When ordered Hf0.5Zr0.5O2 (Pmmn) (+1.5% biaxial strain in (001), no Poisson relaxation) is calculated with r2SCAN meta-GGA, the energy relative to the unstrained cell is 9.041 meV/atom and the mean in-plane stress, positive in tension is 8.905 GPa. We ran MACE-MPA-0 (machine-learned potential) on Sc3Ga2AlN6 (P3m1) (+3% biaxial strain in (0001), no Poisson relaxation) and found that its energy relative to the unstrained cell is 21.03 meV/atom and its mean in-plane stress, positive in tension is 8.277 GPa. When CsBiF6 (R-3) (strained +3.6% in shear between [1-100] and [0001]) is calculated with PBEsol+D3, the energy relative to the unstrained cell is 0.259 meV/atom and the shear stress is 0.138 GPa. When Ga5AlP3As3 (Pm) ((010) plane strained biaxially by +1.2%) is calculated with GFN1-xTB (tight binding), the energy relative to the unstrained cell is 2.570 meV/atom and the mean in-plane stress, positive in tension is 1.500 GPa. We ran GGA-PBEsol on MnCoB4 (Pmm2) (+2.4% biaxial strain in the (001) plane, other dimensions held) (remark: doubtful) and found that its energy relative to the unstrained cell is 17.48 meV/atom. When BaSrHfSnO6 (Pmmm) (+1.6% uniaxial strain along [010]) is calculated with r2SCAN meta-GGA, the energy relative to the unstrained cell is 2.800 meV/atom and the uniaxial stress, positive in tension is 3.987 GPa. We ran PET-OMat-S (machine-learned potential) on Mo5Ag2 (Fmmm) ((001) plane strained biaxially by -2.25%) and found that its energy relative to the unstrained cell is 19.38 meV/atom and its mean in-plane stress, positive in tension is -8.844 GPa. We ran GGA-PBEsol on Ba2TiSnO6 (P4/mmm) ((001) plane strained biaxially by +1%) and found that its energy relative to the unstrained cell is 2.650 meV/atom and its mean in-plane stress, positive in tension is 3.116 GPa. When InScO3 (P63/mmc) ((0001) plane strained biaxially by -0.75%) is calculated with MACE-MPA-0 (machine-learned potential), the energy relative to the unstrained cell is 1.480 meV/atom and the mean in-plane stress, positive in tension is -2.437 GPa. When SrCu2O2 (I41/amd) (-0.8% biaxial strain in the (001) plane) is calculated with rigid-ion Morse (force field) (remark: doubtful: it relaxed to a cell whose proportions differ from the given one's by over 8%), the energy relative to the unstrained cell is 0.546 meV/atom and the mean in-plane stress, positive in tension is -0.818 GPa. When ordered Mg0.5Cd0.5S0.5Se0.5 (P3m1) (+2.4% biaxial strain in (10-10), no Poisson relaxation) is calculated with vdW-DF-cx, the energy relative to the unstrained cell is 10.10 meV/atom and the mean in-plane stress, positive in tension is 2.456 GPa. When stishovite (SiO2) (P42/mnm) (-1.2% uniaxial strain along [110]) is calculated with DFT-LDA, the energy relative to the unstrained cell is 2.205 meV/atom and the uniaxial stress, positive in tension is -7.777 GPa. We ran MACE-MPA-0 (machine-learned potential) on W2MoO9 (Cmmm) (+1.6% biaxial strain in the (100) plane) and found that its energy relative to the unstrained cell is 10.10 meV/atom and its mean in-plane stress, positive in tension is 6.284 GPa. When FeOsBi2I2 (P2/m) (+3% biaxial strain in (100), no Poisson relaxation) is calculated with SevenNet-0 (machine-learned potential), the energy relative to the unstrained cell is 9.716 meV/atom and the mean in-plane stress, positive in tension is 1.747 GPa. When w-AlN ((0001) plane strained biaxially by -2.4%) is calculated with AM05, the energy relative to the unstrained cell is 17.99 meV/atom and the mean in-plane stress, positive in tension is -11.89 GPa. When Ag5Ti2F13 (C2/m) ((001) plane strained biaxially by +1.5%) is calculated with GGA-PBEsol, the energy relative to the unstrained cell is 1.388 meV/atom and the mean in-plane stress, positive in tension is 1.133 GPa. When CaPbF4 (R-3m) (+2% biaxial strain in (0001), no Poisson relaxation) is calculated with GGA-PBEsol, the energy relative to the unstrained cell is 4.876 meV/atom and the mean in-plane stress, positive in tension is 3.142 GPa. We ran optB88-vdW on InAlO3 (R32) (+2.25% axial strain in the [0001] direction) and found that its energy relative to the unstrained cell is 4.064 meV/atom and its uniaxial stress, positive in tension is 5.272 GPa. When zinc-blende InP (F-43m) (ε = -1.5% along [110], all other strain components zero) is calculated with Vashishta (force field), the energy relative to the unstrained cell is 2.119 meV/atom and the uniaxial stress, positive in tension is -1.806 GPa. We ran PET-OMAD-S (machine-learned potential) on Pt4Zn3Ga3 (P2/m) ((001) plane strained biaxially by +1.6%) and found that its energy relative to the unstrained cell is 4.988 meV/atom and its mean in-plane stress, positive in tension is 3.008 GPa. We ran PET-MAD-S 1.6 (machine-learned potential) on Si3Ge2Sn (P3m1) (ε = +2.25% along [1-100], all other strain components zero) and found that its energy relative to the unstrained cell is 4.341 meV/atom and its uniaxial stress, positive in tension is 2.677 GPa. When delafossite-type CuTaN2 ((0001) plane strained biaxially by -1.2%) is calculated with GGA-PBEsol, the energy relative to the unstrained cell is 5.134 meV/atom and the mean in-plane stress, positive in tension is -5.011 GPa. We ran GFN1-xTB (tight binding) on 4H-SiC ((11-20) plane strained biaxially by +2%) and found that its energy relative to the unstrained cell is 12.48 meV/atom and its mean in-plane stress, positive in tension is 8.659 GPa. When a freestanding sheet of PbBi2Se4 (uniaxial strain of +3% in the sheet plane, transverse to the shortest primitive vector) is calculated with PET-OMAD-S (machine-learned potential), the energy relative to the unstrained cell is 3.613 meV/atom and the uniaxial stress, positive in tension is 1.834 N/m.